Ra2CoF6 [I4/mmm] / r²SCAN+U / formation energy per atom: -3.5 eV per atom
Ni2Al2Si [P3m1] / PBEsol / formation energy per atom: -0.6 eV per atom
Sc5Mg3Rh2Cd2 [F-43m], no spin / r²SCAN / formation energy per atom: -0.5 eV per atom
HfB6 [#221] / r²SCAN / formation energy per atom: 0.1 eV per atom
Sr(OH)F·2H2O [#26] / r²SCAN+rVV10 / formation energy per atom: -1.8 eV per atom
Ir4SrKGe4 [#123] / r²SCAN / formation energy per atom: -0.5 eV per atom
MnNaO2 [#141] / r²SCAN+U / formation energy per atom: -2.0 eV per atom
SnPt2Se6 [#162] / r²SCAN+rVV10 / formation energy per atom: -0.5 eV per atom
MoTiC2 [#194] / r²SCAN / formation energy per atom: -0.6 eV per atom
TaNF [#194] / r²SCAN / formation energy per atom: -2.1 eV per atom
KBeAs [P63/mmc] / r²SCAN / formation energy per atom: -0.5 eV per atom
OsCu2Na3O6 [#2] / r²SCAN / formation energy per atom: -1.3 eV per atom
Cr2O3 [#12] / r²SCAN+U / formation energy per atom: -2.3 eV per atom [experimental value: Cr2O3 (R-3c): formation enthalpy -1140 kJ/mol]
Tl2Pd9Ca5B2 [#187] / r²SCAN / formation energy per atom: -0.6 eV per atom
AgNa2Sb [#216] / r²SCAN / formation energy per atom: -0.4 eV per atom
AlCu4 [#198] / r²SCAN / formation energy per atom: -0.1 eV per atom